Compound	Case	Theory	Remark	Defect level (+4/+3) above E<sub>V</sub> of a-In<sub>2</sub>O<sub>3</sub> [eV]	Defect level (+1/0) above E<sub>V</sub> of a-In<sub>2</sub>O<sub>3</sub> [eV]
V_O–S complex near the a-HfO<sub>2</sub>/a-In<sub>2</sub>O<sub>3</sub> interface	1.0 Å into the a-HfO<sub>2</sub> from interface 1	TASK	one site in one model; a metastable level in HSE06; the same calculation in HSE06 missed its lab check	0.74	0.67